Calculated properties

| formula | symmetry | method | remark | result |
|---|---|---|---|---|
| Ti$_{2}$AlAs$_{3}$ | P$\bar{6}$m2, no. 187 | PET-OMat-S (machine-learned potential) | without LO-TO splitting | ω$_{max}$(Γ) 280 cm^-1 |
| sodium metabismuthate | C2/m, no. 12 | GGA-PBEsol | - | bulk modulus B$_{0}$ 54 GPa |